DFT results

diffusion Monte Carlo on cohesion (with LDA's fixed nodes) predicts that monoclinic BaSr5O6 (C2/m) has a DMC cohesive energy of 5.19 eV per atom.
diffusion Monte Carlo on cohesion (with LDA's fixed nodes) predicts that orthorhombic Ba2Sb2O7 (Imma) has a DMC cohesive energy of 4.96 eV per atom.
diffusion Monte Carlo on cohesion (with LDA's fixed nodes) predicts that TeS2 (R-3m) has a DMC cohesive energy of 2.48 eV per atom.
diffusion Monte Carlo on cohesion (with LDA's fixed nodes) predicts that triclinic Li2Ca4Si4O13 (P-1) has a DMC cohesive energy of 5.95 eV per atom.
diffusion Monte Carlo on cohesion (with LDA's fixed nodes) gives pseudowollastonite-type strontium metasilicate a DMC cohesive energy of 6.264 eV per atom.
diffusion Monte Carlo on cohesion (with LDA's fixed nodes) gives Sr3Sc2O6 (I4/mmm) a DMC cohesive energy of 6.04 eV per atom.
diffusion Monte Carlo on cohesion (with LDA's fixed nodes) gives double perovskite Ba2MgTeO6 a DMC cohesive energy of 4.78 eV per atom.
diffusion Monte Carlo on cohesion (with LDA's fixed nodes) predicts that CsCOF3 (P21/c) has a DMC cohesive energy of 4.38 eV per atom.